crystal & case & functional & remark & N$_s$↑ − N$_s$↓ in the atom's PAW sphere [electrons] & on-site p spin magnetisation within the PAW radius [electrons] & d contribution to the atomic spin moment inside the PAW sphere [electrons] \\
\hline
am-InGaZnO$_4$ & Zn atom (neighbours O at 1.92, 1.96 and 1.97 Å; nearest metal Ga at 2.94 Å; 1.75 Å from the defect) with the most spin in its sphere at an O vacancy (charge +1; the missing O was bonded to 3 In and 1 Zn; nearest metals Zn at 1.8 Å, In at 2.2 Å, In at 2.4 Å, In at 2.5 Å and Zn at 3.0 Å) & DFT (r2SCAN) & a learned potential made the glass; this form is never the stable one in HSE06 & 0.068 & 0.058 & 0.001 \\